Compound	Symmetry	System	measured	Functional	Remark	Result
Ba₂Cu₃	R3̄m	-	-	r2SCAN	-	DOS within ~0.2 eV of EF 0.509 states/eV per atom
Ru₃RhCo₆	P3m1	+4.5% uniaxial strain along [1-100]	-	HSEsol	-	computed energy band gap 0.0 eV
Fe₃Pt₂Pd	Imma	spins alternating (110) planes	-	r2SCAN	-	density ρ 13.22 g/cm³; average nearest-neighbour interatomic distance 2.655 Å
Ga₆As₃P₂Sb	Cm	+2% uniaxial strain along [001]	-	r2SCAN	-	volume per atom 23 Å³/atom
Y₂Co₂CIn₂	C2/m	-	-	r2SCAN	-	cell parameter a 11.31 Å; b 3.914 Å; lattice constant c 7.410 Å; density ρ 6.823 g/cm³; average nearest-neighbour interatomic distance 2.215 Å; cell angle beta (conventional cell) 127.2 degrees
Y₅NiSe₄	I4/m	+2.4% biaxial strain in the (001) plane	-	HISS	-	volume per atom 25 Å³/atom
MgLaNi2Ga2	P-3m1	+2.4% biaxial strain in the (0001) plane, other dimensions held	-	r2SCAN	-	DOS within ~0.2 eV of EF 0.576 states/eV per atom; E_strain 13.70 meV atom⁻¹; average in-plane normal stress (+ tensile, − compressive) 5.085 GPa
Sc₈Sn₄TeSe₃	R3̄m	-	-	r2SCAN	-	bulk elastic modulus 67 GPa
Na₃Zn	Fm3̄m	-	-	HSE06	doubtful: it includes the strain energy of another functional's geometry	E_form 0.1 eV atom⁻¹
SrY2Cl8	P4/mmm	-	-	r2SCAN	-	bulk elastic modulus 39 GPa
GaSb	Pa-3	-	-	PET-OMAD-S (machine-learned potential)	-	volume per atom 26 Å³/atom
Zr₂SiGeO₈	I4̄m2	-	-	ωB97X	-	threshold energy for strong absorption (10 per micrometer) 12.18 eV; R(589 nm) 6.335 %; n(589 nm) 1.673; k at 589 nm 0.000; n(193 nm) 1.752; k at 193 nm 0.000
Ti₃Ir	Immm	-	Ti3Ir (A15, Pm-3n): band gap = 0 eV (a metal, no gap)	LDA	-	computed energy band gap 0.0 eV
Fe₇InN₂	Fm3̄m	-	-	PBEsol	-	cell parameter a 7.521 Å; density ρ 8.332 g/cm³; average nearest-neighbour interatomic distance 2.036 Å; d_min(In–first shell) 2.659 Å; maximum first-shell bond length around indium 2.659 Å
NbCr₃Al₂C₂	P3m1	-2% biaxial strain in the (0001) plane	-	PBEsol+SOC	doubtful: the average over energy may be far from the value at the Fermi level itself, and can even change the other way	DOS within ~0.2 eV of EF 0.697 states/eV per atom
C₈H₃₂B₆CrO₂	P2₁/c	at 1.5 GPa	-	HSE06	not the ground state; doubtful: the cells may be in different spin or electronic states, so their differences needn't come from the stated change	maximum site-projected spin moment 3.139 μ_B